DFT results

| formula | space group | case | theory | remark | result |
|---|---|---|---|---|---|
| gas-phase reaction SnMe3(OiPr) → SnMe3(OH) + propene | - | - | ωB97M-V//PBE0-D3(BJ) | not checked against measurements | one-step activation enthalpy at 298 K 255.0 kJ mol⁻¹; one-step activation free energy at 298 K and 1 bar 252 kJ mol⁻¹; one-step activation free energy at 500 K and 1 bar 251 kJ mol⁻¹; one-step activation free energy at 700 K and 1 bar 249 kJ mol⁻¹ |
| amorphous InGaZnO4 | - | O atom (bonded to 1 In, 2 Ga and 1 Zn at 1.86 to 2.22 Å), defect-free, quenched sample 3 | HSE06 on r2SCAN geometries | such values missed their lab check; a learned potential made the glass | NQCC C_Q for ¹⁷O 1.97 MHz |
| O interstitial in amorphous In-Ga-Zn-O (In:Ga:Zn = 3:1:1) | - | avg. over sites | DFT-HSE06 | a learned potential made the glass; not checked against measurements, and a related check on crystals missed | trap level Et − Ev (0/2-) 1.61 eV |
| bixbyite indium oxide | Ia-3, #206 | nearest-neighbor Sn_In–V_In pair, charge -1, spin 1/2, on the In site with 6 O at a mean 2.18 Å and the In site with 6 O at a mean 2.19 Å, about C1 symmetry, nucleus: In with 6 O at 2.11 to 2.24 Å, 2.23 Å from the atom with the most spin | r2SCAN on HSE06 geometries | this charge is never the stable one | CQ(¹¹⁵In) 138 MHz; atomic spin population (Voronoi partitioning) -0.006 electrons |
| bare TiN(100) surface | - | ordered monolayer of the phosphonic acid C12H27O3P (R-PO(OH)2 → RPO3H* + ½ H2, R = dodecyl), molecules packed at 3.74 per nm², 1 to a cell | optB88-vdW on rev-vdW-DF2 geometries | not checked against measurements; noisy by about 0.05 eV | work function of the bare surface 3.20 eV |
| reaction Al(N(CH3)2)2(Cp)* → Al(N(CH3)2)2* + (Cp)* on Al-terminated γ-TiAl(110) | - | - | harmonic transition-state theory on optB88-vdW//rev-vdW-DF2 | the same calculation in rev-vdW-DF2 missed its lab check on barriers | log10 k_fwd (s⁻¹) at 200 °C 10.0; log10 k_fwd (s⁻¹) at 300 °C 10.5; log10 k_fwd (s⁻¹) at 400 °C 10.9; log10 of the site-normalized backward rate constant in s⁻¹ at unit coverages, 300 °C 6.8; log10 of the reactive sticking probability at 300 °C 0.0 |
| isolated slab with 6 metal-atom layers built from bulk ferroelectric Pca21 HfO2 in the (001) orientation | - | polar direction c, strained +1.5% along both in-plane directions, no surface passivation, sides designated by the polarization of the bulk-truncated slab | LDA on r2SCAN+rVV10 geometries | not checked against measurements; the film left that phase as it relaxed, and what it became depends on the search | (E_slab − N·E_bulk)/(2A), with E_bulk at the same strain as the slab 1.797 J/m²; E − E_bulk(monoclinic P21/c, unstrained) 596.8 meV per cation; vacuum level on the side the polarization points toward minus that on the opposite side 0.00 eV |
| amorphous WO3 with 4.1 OH per nm² (a model of tungsten's native oxide) | - | reaction Hacac → acac* + H* (by O-H scission; Hacac = acetylacetone (enol)), 1.46 nm² cell | optB88-vdW//r2SCAN+rVV10 | not checked against measurements; one patch of a glass that a learned potential made | reaction energy from the separated reactants to the adsorbed products -1.35 eV |